r2SCAN meta-GGA gives rhombohedral Hf2FeCo3 (space group R-3m, No. 166) a mean Bader charge (Hf) of 1.39 e, a mean Bader charge (Fe) of -0.41 e and a mean Bader charge (Co) of -0.79 e.
r²SCAN+rVV10 gives monoclinic HoY2Ag3S6 (space group C2/m, No. 12) an electron effective mass of 1.20 m_e.